First-principles data

- InGaZnO4 (amorphous), O atom (neighbours Ga at 1.85 Å (which has 5 O), Ga at 1.89 Å (5 O), Zn at 1.92 Å (5 O); 3.03 Å from the defect) at an O vacancy holding two H (charge 0; as two H on metals; the missing O was bonded to 1 Ga and 2 Zn; nearest metals Zn at 1.5 Å, Zn at 2.7 Å, Zn at 2.8 Å, Zn at 3.5 Å and Ga at 3.5 Å): HSE06 on r2SCAN geometries (remark: such values missed their lab check; a learned potential made the glass; the structure isn't a minimum in HSE06; includes a lasting rearrangement of the glass) quadrupole coupling C_Q of ¹⁷O 5.36 MHz, field-gradient asymmetry η 0.28